Simulation summary

DFT (PBE) run on In3PSb2(100) (I-4m2), 6.8 Å thick layer finished: electron affinity = 4.38 eV
DFT (PBE) run on AlBiO6Sc2 (R3), neutral Vac_Bi, 40 atoms per supercell finished: net spin moment of the cell = 1 μB, largest spin moment on one atom = 0.144 μB
PET-OMAD-S (machine-learned potential) run on tetragonal SiS2 (I-42d), neutral Si vacancy, 30-atom cell, Si-rich finished: formation energy = 4.13 eV
DFT (PBEsol) run on NbSe2, As_Se in a sheet, 4.17% As-doped, at an in-plane biaxial strain of -0.75% finished: work function = 5.63 eV
r2SCAN meta-GGA run on B2GaN3 (Imm2), O_N (3-fold site), 1 out of 15 finished: substitution energy = 0.69 eV
MACE-MPA-0 (machine-learned potential) run on N2TaW (Pmm2), neutral Vac_Ta (site 2 of 2), 24-site supercell, all Δμ = 0 relative to the elemental phases finished: formation energy = 1.44 eV
DFT (PBEsol) run on Al4As6GaIn (P2), neutral Vac_As (next to 2 Al, 1 Ga and 1 In), 24 atoms per supercell (remark: doubtful) finished: net spin moment of the cell = 0.332 μB, largest spin moment on one atom = 0.024 μB
PBE0@PBE run on Ge2P6Si3Sn, isolated sheet finished: electron affinity = 3.42 eV
r2SCAN+D3(BJ)+SOC run on ε-Ag3Sn(100), 4.9 Å thick layer finished: density of states within about 0.2 eV of the Fermi level = 0.496 states/eV per atom
vdW-DF-C09 run on hcp Ir(10-10), 7.1 Å thick layer finished: density of states within about 0.2 eV of the Fermi level = 1.324 states/eV per atom
DFT (PBE) run on Au2Cu(0001) (P-3m1), 6.7 Å thick layer finished: work function = 4.92 eV
vdW-DF-C09 run on LaNaTe2(10-10) (R-3m), 7.9 Å thick layer (remark: doubtful: it includes the strain energy of another functional's geometry) finished: surface energy = 0.88 J/m2
PET-OMAD-S+D3(BJ) (machine-learned potential) run on ordered Mg0.5Cd0.5ClBr (Cm), isolated sheet, 1L finished: formation energy = -1.43 eV/atom
DFT (PBE) run on sinoite (N2OSi2), (010) surface, 8.3 Å thick layer finished: surface energy = 1.99 J/m2
HSE06@PBE run on ordered Mo0.75W0.25S2, isolated sheet finished: ionization energy = 6.00 eV
DFT (PBEsol) run on CGe2Si3(100) (I-4m2), 3.6 Å thick layer finished: mean distance to the nearest neighbour = 2.087 Å, distance between the film's outermost nuclei = 5.744 Å, shortest distance between two atoms = 1.806 Å